According to r2SCAN+U, tetragonal V4SrO9 in P4/n, no. 85 has an average vanadium spin moment with its induced spin polarisation included of 1 μB.

At the DFT (r2SCAN) level, α-Cu2P2O7 in C2/c, no. 15 shows an average copper spin moment with its induced spin polarisation included of 1 μB.